Simulation summary

DFT-r2SCAN run on HfNi12Ga3 intermetallic in Im-3m, No. 229, (111) facet finished: surface energy = 1.97 J/m²
r2SCAN+rVV10 run on B31GaN32(010) surface in Imm2, No. 44 finished: surface energy = 0.19 J/m²
RPBE run on FeCo4Al3 intermetallic in P4/mmm, No. 123, (103) facet finished: surface energy = 2.11 J/m²
DFT-r2SCAN run on Nb2Al3 intermetallic in Fdd2, No. 43, (151) facet finished: surface energy = 1.98 J/m²
DFT-r2SCAN run on GeHf3N(131) surface in Cmcm, No. 63 finished: surface energy = 1.96 J/m²
DFT-r2SCAN run on neodymium titanium tin oxide (Nd4TiSn3O14) in R-3m, No. 166, (21-31) facet finished: surface energy = 1.43 J/m²
DFT-r2SCAN run on technetium silicide (Tc5Si3) in I4/mcm, No. 140, (112) facet finished: surface energy = 2.34 J/m²
DFT-r2SCAN run on Y5Pb3 intermetallic in P6_3/mcm, No. 193, (0001) facet finished: surface energy = 0.97 J/m²
r2SCAN+rVV10 run on Pb5Bi3 intermetallic in I4/mcm, No. 140, (112) facet (remark: perhaps lowered by a distortion) finished: surface energy = 0.47 J/m²
DFT-r2SCAN run on hafnium aluminum carbide (Hf3AlC) in Cmcm, No. 63, (001) facet finished: surface energy = 2.14 J/m²
r2SCAN+rVV10 run on Ga8Sb7As in F-43m, (311) surface finished: surface energy = 0.75 J/m²
DFT-r2SCAN run on Y7Ag3 intermetallic in P6_3mc, No. 186, (21-30) facet finished: surface energy = 1.04 J/m²
r2SCAN+rVV10 run on AgGaSeTe(221) surface in Cc, No. 9 finished: surface energy = 0.47 J/m²
DFT-r2SCAN run on CaP2O6 in P21/c, (012) surface (remark: perhaps lowered by a distortion) finished: surface energy = 0.58 J/m²
DFT-r2SCAN run on Mg2PdGa3 in Cm, (31-1) surface finished: surface energy = 0.91 J/m²
r2SCAN+rVV10 run on potassium scandium sulfide (KScS2) in R-3m, No. 166, (10-17) facet finished: surface energy = 0.60 J/m²
DFT-r2SCAN run on ordered Cs2Hg0.875Cd0.125IBr3(22-1) surface in Cm, No. 8 finished: surface energy = 0.09 J/m²
r2SCAN+rVV10 run on SrAg2Bi2 intermetallic in P4/nmm, No. 129, (112) facet finished: surface energy = 0.62 J/m²
r2SCAN+rVV10 run on AgHg2GaSe4 in I-4, (101) surface (remark: perhaps lowered by a distortion) finished: surface energy = 0.42 J/m²
r2SCAN+rVV10 run on calcium lutetium oxide (CaLu2O4) in Pnma, No. 62, (302) facet finished: surface energy = 1.47 J/m²
r2SCAN+rVV10 run on lithium tetrabromopalladate(II) in Cmce, No. 64, (110) facet finished: surface energy = 0.33 J/m²
DFT-r2SCAN run on titanium tin nitride (Ti3SnN2) in P6_3/mmc, No. 194, (20-21) facet finished: surface energy = 1.41 J/m²
DFT-r2SCAN run on WCr2 in I4/mmm, (114) surface, no spin finished: surface energy = 3.56 J/m²
RPBE run on In2SbTe3(010) surface in Immm, No. 71 finished: surface energy = 0.08 J/m²
DFT-r2SCAN run on niobium iron phosphide (Nb4FeP) in I422, No. 97, (211) facet finished: surface energy = 2.40 J/m²
DFT-r2SCAN run on LaNiAl6 intermetallic in P4/mmm, No. 123, (103) facet, nonmagnetic calculation finished: surface energy = 1.32 J/m²
DFT-PBEsol run on hafnium iridium germanide (HfIrGe) in Pnma, No. 62, (210) facet finished: surface energy = 1.94 J/m²
DFT-r2SCAN run on LaSn2 intermetallic in Cmmm, No. 65, (151) facet finished: surface energy = 0.64 J/m²
r2SCAN+U+rVV10 run on lanthanum nickel oxide (La4NiO8) in Cmmm, No. 65, (131) facet, nonmagnetic calculation (remark: may be polar) finished: surface energy = 1.37 J/m²
DFT-r2SCAN run on beta-tungsten monoboride(130) surface in Cmcm, No. 63 finished: surface energy = 2.54 J/m²
r2SCAN+rVV10 run on europium zinc antimonide (EuZn2Sb2) in P-3m1, No. 164, (0001) facet finished: surface energy = 0.49 J/m²
DFT-r2SCAN run on Th6Mn23-type Fe23Zr6(100) surface finished: surface energy = 2.17 J/m²